First-principles data

| crystal | symmetry | system | method | result |
|---|---|---|---|---|
| FePdOTe | P4/nmm, #129 | - | DFT-r2SCAN | Fe phonon band center 193 cm-1; Pd phonon band center 116 cm-1; O phonon band center 363 cm-1; Te phonon band center 99 cm-1 |
| Ca2AlVO5 | Cm, #8 | T = 600 K | r2SCAN+U | lattice heat conductivity 2.4 W/(m K); isotopically pure lattice thermal conductivity 2.4 W/(m K); lattice thermal conductivity of a polycrystal with 100 nm grains 2.3 W/(m K); lattice thermal diffusivity 0.76 mm²/s; isochoric heat capacity per unit volume 3.19 MJ/(m³ K); mode-heat-capacity-weighted average anharmonic linewidth as a percentage of frequency 5.5 |